PBE+D3(BJ) predicts that W2MoS3Se3 in Cm has a mean atomic volume of 18.7 A^3/atom.

DFT-PBE gives the (100) surface plane of ScTaO4 (scandium tantalate) in I-4m2 (d_slab = 5.9 Å) an electron affinity (EA) of 4.21 eV.

DFT (LDA) gives TiSnS2Se2 in P2/m a B0 of 45 GPa.

r²SCAN+rVV10 predicts that a neutral boron vacancy (next to 4 N) in B3N2P in P3m1 (simulation box of 24 atoms) (remark: doubtful) has a DOS within ~0.4 eV of EF of 0.107 states/eV per atom.

DFT-PBE gives the (10-10) surface plane of GaSn in P63/mmc (d_slab = 7.6 Å) a mean NN distance of 2.748 angstrom, a z_max − z_min of the slab's atomic positions of 5.198 angstrom and a shortest interatomic distance of 2.574 angstrom.

DFT-PBEsol predicts that a neutral nitrogen vacancy (site 4 of 8) in GeSi2N4 in Pm (simulation box of 28 atoms) has a mean radial shift ⟨Δr⟩ of the defect's first neighbours (negative if inward) of -0.130 angstrom and a greatest distance moved by any host atom of 0.162 angstrom.

DFT-PBEsol predicts that KLiNb2O6 in R3 has a formation energy referenced to the R3c phases of LiNbO3 and KNbO3 of 50.98 meV per atom.

MACE-MPA-0 (machine-learned potential) predicts that a neutral selenium vacancy in a sheet of TaSe2 (tantalum diselenide) (supercell of 36 atoms, under selenium-rich conditions) has an E_form of 2.29 eV.

PET-MAD-S 1.6+D3(BJ) (machine-learned potential) gives a nanosheet of BiSbS3 in Cm (1L) a cleavage energy Ecl of 0.27 J m⁻².

PET-OMat-S (machine-learned potential) predicts that a gallium dopant on a silicon site (site 2 of 2) in ordered Ge0.25Si0.75O2 in Cmmm (1 out of 6) has a ΔE_sub of 4.40 eV.

DFT (LDA) predicts that a nanosheet of HfSnSe4 in P2/m (1L) (remark: doubtful: the average over energy may be far from the value at the Fermi level itself, and can even change the other way) has a DOS within ~0.2 eV of EF of 0.224 states/eV per atom.

DFT (LDA) predicts that Pt substituting for Ru in TaRu2Al in P4/mmm (1 in 16) (remark: doubtful: it includes the strain energy of another functional's geometry) has a ΔE_sub of 0.31 eV.

DFT-PBE gives the (100) surface of GaAl4P5 in I-4 (8.6 Å film) an ionization energy of 5.54 eV.

DFT (LDA) predicts that the (0001) surface plane of Cu3Sn in P63/mmc (d_slab = 8.4 Å) has a DOS within ~0.2 eV of EF of 0.275 states/eV per atom.

PBE+D3(BJ) gives a sheet of IrAsI in P3m1 (1 layer) a DOS within ~0.2 eV of EF of 0.856 states/eV per atom.

DFT-PBE gives a neutral indium vacancy (3-fold site) in In3Cu5O4 in P2 (simulation box of 24 atoms) (remark: doubtful) a DOS within ~0.4 eV of EF of 0.200 states/eV per atom.

rSCAN predicts that the (11-20) surface plane of NaBiF4 (sodium bismuth fluoride) in R-3m (d_slab = 6.0 Å) has an electron affinity (EA) of 2.32 eV.

DFT-PBEsol gives the (11-20) surface plane of hexagonal zinc(II) selenide (d_slab = 8.1 Å) an ionization energy of 5.91 eV. Experimentally, ZnSe (F-43m) has an ionisation energy of 6.82 eV (vacuum-cleaved surface).

WC predicts that W substituting for Ti in HfTiC2 in P4/mmm (1 in 8) has a DOS within ~0.4 eV of EF of 0.206 states/eV per atom.

DFT-PBE predicts that the (010) surface of NaLaAg2Zn2 in Cm (9.3 Å film) (remark: doubtful: it includes the strain energy of another functional's geometry) has a surface energy γ of 0.95 J m⁻².

DFT-PBE predicts that a tin dopant on an antimony site in a sheet of Sb2Se3 (antimony triselenide) (1 out of 14) (remark: doubtful) has a net magnetic moment of the simulation cell (spin only) of 0.953 Bohr magnetons.

DFT-PBEsol predicts that a palladium dopant on a copper site in MgCu4Sn in F-43m (1 out of 16) has a DOS within ~0.4 eV of EF of 0.257 states/eV per atom.

r²SCAN+D3(BJ) predicts that a sheet of MgCl2 in Pmma (2 layers) has a cleavage energy Ecl of 0.21 J m⁻².

r²SCAN+rVV10 gives a sheet of In2SeS in R3m (1 layer) (remark: doubtful) an ionization energy of 6.58 eV.